Simulation summary

## monoclinic Ni3Fe2TiO8 (nickel iron titanium oxide) in P2, No. 3
r2SCAN+U results
density ρ: 5.18 g/cc

## orthorhombic Sc2Cr3Ge4 (scandium chromium germanide) in Pnma, No. 62
PBEsol results
density ρ: 6.77 g/cc
ΔE vs. competing phases: 23 meV/atom
D(EF): 0.47 per eV per atom

## CuMnGaO4 in Imma
r2SCAN+rVV10 results
density ρ: 5.93 g/cc
E_coh: 4.90 eV/atom

## hexagonal Nb6Mn6BeSi5 (niobium manganese beryllium silicide) in P-62m, No. 189
r²SCAN results
density ρ: 6.67 g/cc
ΔE vs. competing phases: 13 meV/atom
E_coh: 5.27 eV/atom
D(EF): 0.30 per eV per atom

## monoclinic HfW2O6 (hafnium tungsten oxide) in P21/c, No. 14
r²SCAN results
density ρ: 10.23 g/cc
ΔE vs. competing phases: 23 meV/atom
E_coh: 7.02 eV/atom
D(EF): 0.09 per eV per atom

## chalcopyrite cadmium tin arsenide in I-42d, No. 122
r2SCAN+rVV10 results
density ρ: 5.65 g/cc
ΔE vs. competing phases: -52 meV/atom
E_coh: 2.91 eV/atom
D(EF): 0.00 per eV per atom
experiment: density 5.72 g/cm³ (chalcopyrite)

## trigonal Pd2VSe6 (palladium vanadium selenide) in P-3m1, No. 164
r²SCAN results
density ρ: 5.97 g/cc
ΔE vs. competing phases: 48 meV/atom
E_coh: 3.57 eV/atom
D(EF): 0.19 per eV per atom

## tetragonal KNaMo2O6 (potassium sodium molybdenum oxide) in P4/mmm, No. 123
r2SCANh results
density ρ: 4.99 g/cc
ΔE vs. competing phases: 27 meV/atom

## Ca2RuO5 in P-1
r²SCAN results
density ρ: 4.17 g/cc
ΔE vs. competing phases: 108 meV/atom
E_coh: 5.19 eV/atom
D(EF): 0.31 per eV per atom

## TaMoCrC in P4/nmm
r²SCAN results
density ρ: 10.81 g/cc
ΔE vs. competing phases: 14 meV/atom
E_coh: 6.51 eV/atom
D(EF): 0.20 per eV per atom

## triclinic Sr3YFeN4 (strontium yttrium iron nitride) in P-1, No. 2
r²SCAN results
density ρ: 5.00 g/cc
ΔE vs. competing phases: 98 meV/atom
E_coh: 4.67 eV/atom
D(EF): 0.09 per eV per atom

## orthorhombic V8WGe (vanadium tungsten germanide) in Amm2, No. 38
r²SCAN results
density ρ: 8.06 g/cc
E_coh: 5.05 eV/atom
D(EF): 1.099 per eV per atom